* c-BN, N_B, charge +1, spin 1/2, about C3v symmetry, nucleus: B with 4 N at 1.54 to 1.57 Å, 4.22 Å from the atom with the most spin, mean of 3 alike: r²SCAN on HSE06 geometries (remark: in a test radical the isotropic part was over 25% off the all-electron value) ¹¹B isotropic HFCC 6.51 MHz, ¹¹B anisotropic hyperfine constant b (A∥ = a + 2b) 0.93 MHz